First-principles data

transition-state theory on rev-vdW-DF2//r2SCAN+rVV10 gives the reaction C7H18NSi* → CH2* + C6H16NSi* at a full inhibitor layer of (diethylamino)trimethylsilane (bound by SiMe3(NEt2) → SiC7H18N* + ½ H2; 1.9 per nm²) on clean Ru(0001) (1.57 nm² supercell) (remark: r2SCAN+rVV10 missed its lab check on layers' densities and losses; with estimated vibrations) an Arrhenius Ea,fwd at 250 °C of 0.24 eV, a decadic logarithm of the rate constant for the forward step in s⁻¹ at 250 °C of 10.6 and a log10 of the site-normalised forward rate (s⁻¹) at 250 °C, reverse step neglected of 10.6.